Computed values

| crystal | symmetry | method | result |
|---|---|---|---|
| La2NiCoO6 | P21/c | r2SCAN+U | principal EFG component V_zz at the La site -9.60 ×10²¹ V/m²; quadrupole asymmetry parameter for lanthanum 0.09; unsigned quadrupole coupling constant (QCC) of La 47.8 MHz; highest-frequency La NQR line 10.2 MHz; principal EFG component V_zz at the Ni site 0.17 ×10²¹ V/m²; quadrupole asymmetry parameter for nickel 0.99 |
| Ba2AuAl4Si3 | P-4m2 | DFT-r2SCAN | (ρλ)_max (worst transport axis) 117 ×10⁻¹⁶ Ω m² |